DFT results

TaS2, sheet by rev-vdW-DF2 → electron work function 5.24 eV
Bi$_{3}$N$_{4}$, two-dimensional crystal, two layers, turned 180°, N over Bi by DFT-LDA → electron work function 6.48 eV
tantalum(IV) selenide, two-dimensional crystal, two layers, parallel, Se over a hollow by GGA-PBEsol → electron work function 5.45 eV
NbSSe, two-dimensional crystal, two layers, parallel, Se over Nb by DFT-LDA (remark: doubtful) → electron work function 6.10 eV
TaSTe, two-dimensional crystal by PBE+D3(BJ) (remark: doubtful) → electron work function 4.09 eV
PtTe, two-dimensional crystal, two layers, turned 180°, Te over Te by DFT-LDA → electron work function 4.68 eV
tin ditelluride, two-dimensional crystal, two layers, parallel, Te over a deeper Te by PBE+D3 → electron work function 4.68 eV
iron dibromide, two-dimensional crystal by r2SCAN+rVV10 → electron work function 5.25 eV
TiS2, sheet, two layers, parallel, S over a deeper S by vdW-DF-cx → electron work function 5.90 eV
VTeSe, two-dimensional crystal, two layers, turned 180°, Se over V by PBE+D3(BJ) (remark: doubtful) → electron work function 4.76 eV
GaCBr, two-dimensional crystal, two layers, parallel, Br over C by r2SCAN+D3(BJ) → electron work function 5.67 eV
VPO3, sheet, two layers, turned 180°, O over O by GGA-PBE (remark: doubtful: the run may have ended in a false, metastable or unconverged electronic or spin state) → electron work function 4.57 eV
vanadium(IV) telluride, two-dimensional crystal, two layers, parallel, Te over V by DFT-LDA (remark: doubtful) → electron work function 4.91 eV
GeBi$_{2}$SeTe$_{3}$, two-dimensional crystal, two layers, parallel, Se over Bi by GGA-PBEsol (remark: doubtful) → electron work function 3.93 eV
TiSe2, sheet, two layers, turned 180°, Se over Ti by optB88-vdW → electron work function 5.59 eV
GeBiSbTe4, sheet, two layers, turned 180°, Te over a deeper Te by DFT-LDA (remark: doubtful) → electron work function 5.39 eV